Calculated properties

- ordered Sb2Se1.5Te1.5, Pb substituting for Sb (site 2 of 4) in a sheet, site fraction 1/8: r2SCAN meta-GGA (remark: doubtful) total spin magnetic moment of the cell 1 Bohr magnetons
- Al2SiSe (space group No. 122), As substituting for Si, site fraction 1/8: DFT (PBEsol) energy of substitution -0.44 eV
- HgZn2S2Se (space group No. 160), (11-20)-oriented surface, 9.8 Å slab: r2SCAN meta-GGA ionization potential (IP) 5.70 eV
- MgTi4N5 (space group Immm), (010) surface, 4.2 Å film: HSE06 hybrid DFT (remark: doubtful: it includes the strain energy of another functional's geometry) surface energy 1.34 J m⁻²
- WMoRu5Co (space group No. 38): r²SCAN+rVV10 density of states N(E) averaged over approximately E_F ± 0.4 eV 0.858 states/eV per atom
- MnCoO4 (space group Imma), (110) surface, 8.0 Å film: MACE-MPA-0 (machine-learned potential) surface energy 0.86 J m⁻²
- LaC8 (space group No. 191), (10-11)-oriented surface, 9.5 Å slab: MGGAC density of states N(E) averaged over approximately E_F ± 0.2 eV 0.228 states/eV per atom
- MnFe2Ni (space group No. 156), (11-20)-oriented surface, 7.3 Å slab: HSE06 hybrid DFT net spin moment 2.79 μB/atom
- HfPdAgIn (space group F-43m), (110) surface, 4.7 Å film: PET-OMAD-S (machine-learned potential) surface energy 1.24 J m⁻²
- ScGeTe (space group No. 129): PET-OMat-S (machine-learned potential) lowest zone-centre optic mode frequency (negative when imaginary) 84.37 cm^-1
- Nb5Cr4Fe (space group No. 123): r2SCAN meta-GGA net spin moment 0.30 μB/atom
- Sr2CdSb2 (space group Cmc21), (100) surface, 7.1 Å film: HISS ionization potential (IP) 4.30 eV
- Sr2TeI2 (space group P-3m1), Cl substituting for Te, 1 in 7: DFT-LDA (remark: doubtful: it includes the strain energy of another functional's geometry) energy of substitution -0.08 eV
- PdGaAl (space group No. 107), Zn substituting for Ga, site fraction 1/9: r2SCAN meta-GGA energy of substitution -0.27 eV
- TiMoGe4 (space group No. 12), Zr substituting for Ti, site fraction 1/6: optB88-vdW (remark: doubtful: it includes the strain energy of another functional's geometry) energy of substitution -0.21 eV
- CoNiSn4 (space group No. 166), (11-20)-oriented surface, 6.5 Å slab: r2SCAN meta-GGA surface energy 0.90 J m⁻²
- YNiP (space group P63/mmc), neutral P vacancy, 36-atom cell, from the pure elements: HSE06 hybrid DFT (remark: doubtful: it includes the strain energy of another functional's geometry) E_f 4.42 eV
- Ti4Pt4GeSi3 (space group No. 121), neutral Ti on the Pt site, 24-atom supercell, elemental reference states: r²SCAN+D3(BJ) E_f 4.78 eV
- BaMgPt2Al (space group No. 119): rVV10 density of states N(E) averaged over approximately E_F ± 0.2 eV 0.453 states/eV per atom
- AgIn2Sn2 (space group I4mm), (100) surface, 13.0 Å film: DFT (PBEsol) density of states N(E) averaged over approximately E_F ± 0.2 eV 0.467 states/eV per atom
- ZrPd4Zn5 (space group P4/mmm), (110) surface, 6.5 Å film: r2SCAN meta-GGA workfunction 4.47 eV
- NaF3 (space group No. 166): HSE06 hybrid DFT formation energy from the elements -1.30 eV per atom
- YGa3Al2 (space group No. 164), (11-20)-oriented surface, 11.3 Å slab: HSE06 hybrid DFT density of states N(E) averaged over approximately E_F ± 0.2 eV 0.417 states/eV per atom
- ScTiIr (space group No. 189): PET-MAD-S 1.6 (machine-learned potential) single-crystal elastic constant C44 42.50 GPa, VRH Poisson's ratio 0.394, longitudinal sound speed in the polycrystalline material 4.182 km s⁻¹, polycrystalline shear wave velocity 1.751 km s⁻¹, θ_D^el 225.0 K
- CaCu2Si (space group No. 166), (11-20)-oriented surface, 4.1 Å slab: MS0 electron affinity 3.67 eV
- Pd2AuAgSn4 (space group No. 164), (11-20)-oriented surface, 10.4 Å slab: DFT-LDA (remark: doubtful: it includes the strain energy of another functional's geometry) surface energy 1.15 J m⁻²
- Ba4La4Sb3As (space group No. 38): r2SCAN meta-GGA ρ 5.710 g/cm^3, average nearest-neighbour interatomic distance 3.396 Å, a 7.009 Å, lattice parameter b 7.015 Å, unit cell dimension c 18.28 Å, average bond length from Sb to its 9 closest atoms 3.535 Å
- Au12AgZn3 (space group No. 123): HSE12s density of states N(E) averaged over approximately E_F ± 0.4 eV 0.228 states/eV per atom
- Hf4Co7Ge6 (space group No. 229), Ni substituting for Ge, site fraction 1/12: HSE06 hybrid DFT density of states N(E) averaged over approximately E_F ± 0.4 eV 0.141 states/eV per atom
- CaMgAl4 (space group No. 216), Cd substituting for Al, 25% Cd-doped: r²SCAN+rVV10 density of states N(E) averaged over approximately E_F ± 0.4 eV 0.485 states/eV per atom
- ZrIn3 (space group I4/mmm), (100) surface, 4.2 Å film: DFT (PBEsol) surface energy 1.25 J m⁻²
- BaPbTi2O6 (space group No. 38), neutral vacancy on the O sublattice (site 4 of 4), 30-atom supercell, elemental reference states: MACE-MPA-0 (machine-learned potential) (remark: doubtful: it relaxed to a cell whose proportions differ from the given one's by over 8%) E_f 5.23 eV